{"compound": "fluorinated monoclinic ZrO2(-111), with 18.0 F per nm²", "system": "reaction Zr* + F* + H2O(g) → Zr(OH)* + HF(g) at a top Zr atom (originally bonded to 6 F; already out on the surface, 6.4 Å from its lattice site), in a rebuilt form of the surface, 1.33 nm² cell", "method": "r²SCAN+rVV10", "remark": "not checked against measurements; includes a rearrangement of the surface; the surface has many rebuilt forms, and lower ones may exist; the surface is metastable, as it has a lower form", "reaction energy of the ligand's uptake [eV]": 0.19}
{"compound": "GaF3 (01-12) with one GaF3 unit added", "system": "reaction Ga* + F* + HI(g) → GaI* + HF(g) at the added Ga atom (originally bonded to 6 F), 2.01 nm² slab cell", "method": "RPBE//r²SCAN+rVV10", "remark": "not checked against measurements", "reaction energy of the ligand's uptake [eV]": -0.53}
{"compound": "CoCl2(10-14)", "system": "reaction Co* + N2H4(g) → Co(N2H4)* at a top Co atom (originally bonded to 5 Cl), 1.49 nm² cell", "method": "rev-vdW-DF2//r²SCAN+rVV10", "remark": "not checked against measurements", "reaction energy of the ligand's uptake [eV]": -1.14}
{"compound": "NiF2 surface with (110) orientation", "system": "reaction Ni* + PMe3(g) → Ni(PMe3)* at a top Ni atom (originally bonded to 5 F), 1.20 nm² slab cell", "method": "rev-vdW-DF2//r²SCAN+rVV10", "remark": "not checked against measurements", "reaction energy of the ligand's uptake [eV]": -2.17}